Q: What does r2SCAN-D4//PBE0-D3(BJ) give for the gas-phase reaction Zr(NEtMe)4 + H2S → Zr(NEtMe)3(SH) + HNEtMe (remark: not checked against measurements; the barrier from the reactants' complex may be much higher)?
A: The enthalpy of activation, ΔH‡, at T = 298 K for a single step, with separated reactants as the zero of enthalpy is -11.4 kJ mol⁻¹.